A surface O atom (bonded to H and Ga, and to Ta of the adsorbate; donating an H bond to O; 0.5 Å below the adsorbate-free surface's top heavy atom) beside intact adsorbed Ta(NMe2)5 on amorphous InGaZnO4 with 6.9 OH per nm² (coverage 0.86 per nm²) was studied in r²SCAN+rVV10 (remark: one small patch, and a learned potential made the glass; the surface is metastable, as it has a lower form; at best metastable, as a reacted form is lower), where its d_O-H equals 0.97 angstrom, its d_O-Ga equals 1.99 angstrom, its r(O_surf–Ta_ads) equals 2.11 angstrom and its H-to-acceptor separation in the H bond donated to oxygen equals 2.02 angstrom.